Simulation summary

Q: What does PBEsol+DMFT at 600 K with a fixed double counting give for the Y-Co-Al compound Y₃CoAl₃ (Cmcm, #63) (double counting: fixed, bands: pbesol, kelvin: 600)?
A: The smaller of the magnetic-ion shares of the valence and conduction band edge states in DMFT, taken as 0 when no gap exists or a wide band sets it is 0.00 %.

Q: What does r2SCAN+DMFT at 600 K with a fixed double counting give for the scandium nickel germanide Sc₂Ni₃Ge₅ (Cmc2₁, #36) (double counting: fixed, bands: r2scan, kelvin: 600)?
A: The smaller of the magnetic-ion shares of the valence and conduction band edge states in DMFT, taken as 0 when no gap exists or a wide band sets it is 0.00 %.

Q: What does r2SCAN+DMFT at 600 K with a fixed double counting give for the thallium chromium telluride TlCrTe₂ (P3̄m1, #164)?
A: The smaller of the magnetic-ion shares of the valence and conduction band edge states in DMFT, taken as 0 when no gap exists or a wide band sets it is 0.00 % and the DMFT lasting moment m averaged over the Cr sites is 3.40 μB.

Q: What does PBEsol+DMFT at 600 K with a fixed double counting give for the lanthanum manganese copper antimonide La₂Mn₃Cu₉Sb₇ (P6̄, #174)?
A: The smaller of the magnetic-ion shares of the valence and conduction band edge states in DMFT, taken as 0 when no gap exists or a wide band sets it is 0.00 % and the DMFT lasting moment m averaged over the Mn sites is 3.81 μB.

Task: estimate the r2SCAN+DMFT at 600 K with a fixed double counting result for the manganese cobalt silicide Mn₂Co₃Si (Cmmm, #65).
Answer: smaller of the magnetic-ion shares of the valence and conduction band edge states in DMFT, taken as 0 when no gap exists or a wide band sets it 0.00 % and DMFT lasting moment m averaged over the Mn sites 3.28 μB

Q: What does r2SCAN+DMFT at 600 K with a fixed double counting give for Fe4Al3Si (P4/mmm)?
A: The smaller of the magnetic-ion shares of the valence and conduction band edge states in DMFT, taken as 0 when no gap exists or a wide band sets it is 0.00 % and the DMFT lasting moment m averaged over the Fe sites is 0.69 μB.

Task: estimate the PBEsol+DMFT at 600 K with a fixed double counting result for the Ba-Ni-Ir compound BaNiIr₂ (R3m, #160).
Answer: smaller of the magnetic-ion shares of the valence and conduction band edge states in DMFT, taken as 0 when no gap exists or a wide band sets it 0.00 %

Task: estimate the PBEsol+DMFT at 600 K with a fixed double counting result for V5Ge (P42/mmc) (double counting: fixed, bands: pbesol, kelvin: 600).
Answer: smaller of the magnetic-ion shares of the valence and conduction band edge states in DMFT, taken as 0 when no gap exists or a wide band sets it 0.00 %